First-principles data

| compound | space group | case | theory | result |
|---|---|---|---|---|
| SrCuBi | P-6m2 | (11-20) surface, 13.6 Å film | r²SCAN | mean distance to the nearest neighbour 2.838 Å; distance between the film's outermost nuclei 11.77 Å; shortest distance between two atoms 2.534 Å |
| Cd4HgS3Se2 | Imm2 | (010) surface, 10.5 Å film | HSE06 | mean distance to the nearest neighbour 2.546 Å; distance between the film's outermost nuclei 8.790 Å; shortest distance between two atoms 2.497 Å |
| Co₃FeSc₄ | - | (100) surface slab, approximately 9 Å thick, {110} in cubic notation, with iridium replacing the outermost cobalt | GGA-PBEsol | mean distance to the nearest neighbour 2.641 Å; height between the outermost atoms 6.852 Å; distance from a replaced site to the nearest atom of the rest of the film 2.618 Å |
| orthorhombic In₂Mg₅Sr (010) | Immm, no. 71 | film 8.7 angstroms in thickness | r²SCAN | mean distance to the nearest neighbour 2.988 Å; distance between the film's outermost nuclei 7.090 Å; shortest distance between two atoms 2.898 Å |
| rhombohedral ordered Cd₀.₈Zn₀.₂S₀.₂Se₀.₈ (112̄0) | R3m, no. 160 | film 6.3 angstroms in thickness | HSE06 | mean distance to the nearest neighbour 2.517 Å; distance between the film's outermost nuclei 4.698 Å; shortest distance between two atoms 2.394 Å |
| trigonal Sn₂VSe₆ | P3̄1m, no. 162 | atomically thin sheet, 2-layer stack | r²SCAN+D3(BJ) | mean distance to the nearest neighbour 2.534 Å; height between the outermost atoms 8.980 Å; mean spacing of the layers 5.975 Å |
| hexagonal CuAuZr (112̄0) | P6̄m2, no. 187 | film 8.9 angstroms in thickness | r²SCAN | mean distance to the nearest neighbour 2.680 Å; distance between the film's outermost nuclei 6.805 Å; shortest distance between two atoms 2.532 Å |
| rhombohedral Cr₃N₂ (0001) | R3̄c, no. 167 | film 4.7 angstroms in thickness | r²SCAN | mean distance to the nearest neighbour 1.827 Å; distance between the film's outermost nuclei 4.227 Å; shortest distance between two atoms 1.805 Å |
| hexagonal In₃PtIr₂Mg₃ (101̄0) | P6̄2m, no. 189 | film 13.2 angstroms in thickness | r²SCAN | mean distance to the nearest neighbour 2.691 Å; distance between the film's outermost nuclei 11.92 Å; shortest distance between two atoms 2.607 Å |
| rhombohedral Pd₂PtGe₄ (112̄0) | R3̄m, no. 166 | film 9.8 angstroms in thickness | r²SCAN | mean distance to the nearest neighbour 2.483 Å; distance between the film's outermost nuclei 8.173 Å; shortest distance between two atoms 2.430 Å |
| trigonal Ga₂Pd₂ScLa (101̄0) | P3̄m1, no. 164 | film 11.5 angstroms in thickness | r²SCAN | mean distance to the nearest neighbour 2.689 Å; distance between the film's outermost nuclei 10.26 Å; shortest distance between two atoms 2.462 Å |
| tetragonal NiPd₃PtFe₅ (110) | P4mm, no. 99 | film 5.6 angstroms in thickness | r²SCAN | mean distance to the nearest neighbour 2.550 Å; distance between the film's outermost nuclei 3.906 Å; shortest distance between two atoms 2.385 Å |